Simulation summary

We ran r²SCAN on interstitial O at the Σ = 51 asymmetric grain boundary (1 4̄ 0)/(1̄0 2̄ 7) (48.9°) in bcc-Mo (site ranked 63 of 121 from the most stable by a learned potential, 0.81 solute atoms per nm²) (remark: not checked against measurements) and found that its solute energy relative to that at its most favourable site in bulk Mo (negative values indicate a segregation tendency) is -1.68 eV.